DFT results

According to r²SCAN, Ge on Ti's site in rhombohedral BaTiO3 (R3m) has a Bader charge of the Ge atom in charge state +2 of 2.52 e and a Bader charge of the Ge atom in charge state 0 of 2.46 e.
At the r²SCAN level, Ge(Zn) in wurtzite zinc(II) oxide (P6₃mc, hexagonal) shows a Bader charge of the Ge atom in charge state +2 of 2.43 e.